formula, symmetry, system, method, remark, formation energy [eV]
CuGaAl, F-43m, "neutral Cu-on-Ga antisite, 24-atom cell, from the pure elements", r2SCAN, -, 0.6
Ge3Si5, Amm2, "neutral Ge interstitial, 32-atom cell, Si-rich", PET-OMat-S (machine-learned potential), -, 3.4
orthorhombic Ti-Cu-Al compound Ti2CuAl, "Pmmm, No. 47", "V_Cu^0 defect, 32-site supercell, all Δμ = 0 relative to the elemental phases", PET-OMat-S (machine-learned potential), -, 1.8
monoclinic GeO8SiSn2, "C2, No. 5", "Si_Sn^0 defect, 24-site supercell, all Δμ = 0 relative to the elemental phases", PBE, -, -4.5
monoclinic scandium gallium oxide ScGa3O6, "Cm, No. 8", "V_Ga^0 defect (site 1 of 3), 30-site supercell, all Δμ = 0 relative to the elemental phases", r2SCAN, doubtful: it includes the strain energy of another functional's geometry, 9.0
trigonal indium aluminum antimonide In3AlSb4, "P3m1, No. 156", "Sb_In^0 defect (site 3 of 3), 32-site supercell, all Δμ = 0 relative to the elemental phases", PET-MAD-S 1.6 (machine-learned potential), -, 1.5
orthorhombic BrCsIK, "Pmm2, No. 25", "V_Br^0 defect, (100) biaxial strain ε = +1% (indexed on the ordered crystal's axes), 32 atoms per cell, elemental reference states", PBEsol+D3(BJ), -, 5.1
trigonal NbSSe3Ta, "P3m1, No. 156", "V_Nb^0 defect, 24-site supercell, all Δμ = 0 relative to the elemental phases", LDA, doubtful: it includes the strain energy of another functional's geometry, 5.1
trigonal MoSeTe3W, "P3m1, No. 156", "W_Te^0 defect (site 2 of 3), 24-site supercell, all Δμ = 0 relative to the elemental phases", rev-vdW-DF2, -, 4.5
triclinic gallium aluminum arsenide Ga2AlAs3, "P1, No. 1", "Ga_Al^0 defect (site 1 of 2), 24-site supercell, all Δμ = 0 relative to the elemental phases", PET-OMAD-S+D3(BJ) (machine-learned potential), -, 0.2
tetragonal sodium lithium cadmium chloride Na2Li4CdCl8, "I4/mmm, No. 139", "Cl_Li^0 defect, 30-site supercell, all Δμ = 0 relative to the elemental phases", PBE, "doubtful: the cell, or its vacuum, may be too small for this result", 3.9
2H-MoSe2, "P63/mmc, No. 194", "Li_i^0 defect, supercell of 24 atoms, under selenium-rich conditions", MACE-MPA-0 (machine-learned potential), doubtful: it includes the strain energy of another functional's geometry, -0.9